Calculated properties

According to r²SCAN+rVV10, the copper indium gallium sulfide Cu₂InGaS₄ in No. 121 has an E_form of -0.68 eV/atom.
At the DFT (PBEsol) level, intermetallic SrPt₃Cu₂ in No. 191 (face: (0 0 1)) shows a contribution of {001} to the surface area of the equilibrium crystal shape (ECS) of 5 %.
At the r2SCAN meta-GGA level, intermetallic SrTaRh₂ in No. 123 shows an E_form of -0.39 eV/atom.
At the DFT-LDA level, pabstite (SnBaSi₃O₉) shows a bulk elastic modulus of 123 GPa.
According to DFT (PBEsol), V₅GeSi₂ in No. 140 has an E_form of -0.54 eV/atom.
According to r2SCAN meta-GGA, interstitial Si in HfTi2C2 in R-3m has an Eb of one added Si atom of 0.78 eV, a relaxation volume Ω_rel of an interstitial silicon atom of 11.8 Å3 and a Si-induced change in net cell magnetic moment (one atom added) of 1.49 μB.
According to r2SCAN meta-GGA, the manganese nitride Mn₄N₃ in No. 139 has a bulk elastic modulus of 140 GPa.
According to r2SCAN meta-GGA, a (3 1 1̄)-oriented intermetallic Ti₅Al₂ surface in No. 12 has a vacuum work function of 4.33 eV.
At the HSE06 hybrid DFT level, the cadmium phosphide Cd₇P₁₀ in No. 43 shows a HSE06 hole complexity factor of 1.3, a mh* in the lightest direction (HSE06) of 0.55 m₀, a HSE06-calculated hole mass mh along the highest-mass direction of 0.94 m₀, a minimum vertical separation between the two highest valence bands near the VBM (HSE06) of 0.17 eV, an assured Nv*K* for holes (HSE06) of 0.8 and an assured hole density-of-states effective mass (HSE06) of 0.50 m₀.
According to r2SCAN meta-GGA, neodymium orthochromite in No. 62 (remark: without LO-TO splitting) has a maximum zone-center phonon frequency (no LO-TO splitting) of 718 cm-1.
At the r²SCAN+rVV10 level, the silver niobium telluride Ag₃NbTe₄ in No. 215 shows an E_form of -0.25 eV/atom.
At the r2SCAN meta-GGA level, the (1 1 0) facet of silver cadmium gallium telluride AgCdGaTe₃ in No. 122 shows a VBM depth below vacuum of 5.43 eV.